Computed values

With rev-vdW-DF2, we obtain for gaseous ZnC6H15NO, the monomer of Zn4(dmae)4(Et)4 (from the crystal with space group P21/c, 4 formula units per primitive cell, an ordered model of a disordered crystal) a permanent electric dipole moment (μ) of 3.84 D.

With LAK on r2SCAN geometries, we obtain for silicon-doped GaAs (F-43m) with a dopant concentration of 3.4×10²⁰ atoms/cm³ (1.56% of the gallium replaced) (non-SOC calculation, ordered array of neutral impurities, host at its undoped r2SCAN lattice constants) (remark: not checked against measurements) a dopant-induced shift of the lowest CBM sublevel of -0.082 eV, an unfolding weight of the lowest-energy CBM sublevel of 86 %, a conduction band edge shift ΔEc on doping (second-lowest split level) of 0.164 eV and a spectral weight of the second-lowest CBM-derived level of 12 %.

Calculations on the reaction HF(g) → HF(surface, split or whole) on hydroxylated m-HfO2(-111) (2.3 nm⁻² terminal OH, 2.3 nm⁻² bridging OH) with 6.1 nm⁻² adsorbed HF (1.31 nm^2 surface supercell) with RPBE//r2SCAN+rVV10 (remark: not checked against measurements; a rebuilt layer, which a real surface needn't reach) yield a ΔEr averaged over coverage from 0 to this value of -1.11 eV and a ΔEr averaged over the coverage interval starting at 4.6 nm⁻² and ending at this coverage of -0.77 eV.

With optB88-vdW//rev-vdW-DF2, we obtain for NH2* dissociation to NH* and H* on Mo/Si-terminated t-MoSi2(110) (remark: the same calculation in rev-vdW-DF2 missed its lab check; a much lower path may exist) an intrinsic activation energy of the surface step, from the adsorbed reactant of 1.20 eV.